Computed values

- SrCaNI [R$\bar{3}$m, No. 166]: BEEF-vdW θ$_{D}$ from elastic constants 274.2 K
- LaYSbBi [R3m, No. 160]: PBEsol θ$_{D}$ from elastic constants 217.5 K
- CoSc$_{2}$O [R$\bar{3}$m, No. 166]: PBEsol θ$_{D}$ from elastic constants 481.3 K
- MoRuCoAl [Pmmm, No. 47]: LDA θ$_{D}$ from elastic constants 416.9 K
- SrZnSi [P$\bar{6}$m2, No. 187], in the LaZnSi lattice: PBEsol θ$_{D}$ from elastic constants 368.9 K
- Sr$_{4}$Al$_{5}$Sn [Amm2, No. 38], in the Sr$_{4}$Al$_{5}$Ga lattice: r2SCAN θ$_{D}$ from elastic constants 303.5 K
- Mg4ZnS5 [R3m]: PBEsol θ$_{D}$ from elastic constants 342.7 K
- Cu$_{2}$CdSiSe$_{2}$Te$_{2}$ [Fmm2, No. 42]: r2SCAN θ$_{D}$ from elastic constants 237.0 K
- Rb2AgCuTe2 [P-6m2]: r2SCAN θ$_{D}$ from elastic constants 186.8 K
- 4H-Si [P63/mmc]: PBEsol θ$_{D}$ from elastic constants 621.4 K; vs expt.: Si (diamond, Fd-3m): Debye temperature 658 K (below 4 K)
- InPbIO$_{6}$ [P312, No. 149]: PBEsol θ$_{D}$ from elastic constants 314.1 K
- BaNbSb2 [R-3m]: PBEsol θ$_{D}$ from elastic constants 223.3 K
- K2TlBr3 [Immm]: r2SCAN θ$_{D}$ from elastic constants 141.3 K
- InGa$_{4}$P$_{4}$Sb [Imm2, No. 44]: PET-MAD-S 1.6+D3(BJ) (machine-learned potential) θ$_{D}$ from elastic constants 341.9 K
- Ca$_{2}$Pt$_{2}$Li [Immm, No. 71]: r2SCAN θ$_{D}$ from elastic constants 245.6 K
- copper(I) ferrite (CuFeO$_{2}$) [C2/m, No. 12]: SevenNet-0 (machine-learned potential) (remark: doubtful) θ$_{D}$ from elastic constants 373.9 K